Simulation summary

We ran r2SCAN+D3(BJ) on SiAsS (P-1) and found that its directionally averaged hole effective mass (harmonic mean) is 1.250 m_e. When KRbSn₂SO₂ (No. 12) is calculated with HSE, the directionally averaged hole effective mass (harmonic mean) is 0.211 m_e. We ran r2SCAN+D3(BJ) on a sheet of LaH2I (P-3m1) (1 layer) (remark: doubtful: two programs disagree under rVV10) and found that its directionally averaged hole effective mass (harmonic mean) is 2.575 m_e. We ran r²SCAN on SrScCuTe₃ (No. 63) and found that its directionally averaged hole effective mass (harmonic mean) is 0.308 m_e. We ran r²SCAN on Sr₂MgP₂ (No. 36) and found that its directionally averaged hole effective mass (harmonic mean) is 0.640 m_e, its shear modulus (VRH average) is 31.00 GPa, its polycrystalline Young's modulus (Hill) is 76.40 GPa, its Poisson's ratio from the Hill-averaged bulk and shear moduli is 0.232, its v_L (polycrystal) is 5.251 km s⁻¹ and its S-wave velocity of the polycrystalline material is 3.102 km s⁻¹. When an isolated sheet of CaPb₂O₂Cl₂ (No. 12) (layer count 1) is calculated with r2SCAN+rVV10, the directionally averaged hole effective mass (harmonic mean) is 5.521 m_e. When BaSr5N3H3 (P31m) is calculated with GGA-PBEsol (remark: doubtful), the directionally averaged hole effective mass (harmonic mean) is 2.088 m_e. We ran DFT-LDA on silver lanthanum double molybdate (LaAgMo₂O₈) (No. 82) and found that its directionally averaged hole effective mass (harmonic mean) is 5.444 m_e. When LaLuW₃O₁₂ (No. 9) is calculated with r²SCAN (remark: doubtful), the directionally averaged hole effective mass (harmonic mean) is 5.092 m_e. When Ba5SrO6 (C2/m) is calculated with GGA-PBEsol, the directionally averaged hole effective mass (harmonic mean) is 0.985 m_e. We ran PBEsol+SOC on VH₄O₂I₂ (No. 12) (remark: doubtful) and found that its directionally averaged hole effective mass (harmonic mean) is 2.002 m_e. When NaLiAl₂Se₄ (No. 82) is calculated with rSCAN (remark: doubtful), the directionally averaged hole effective mass (harmonic mean) is 0.665 m_e.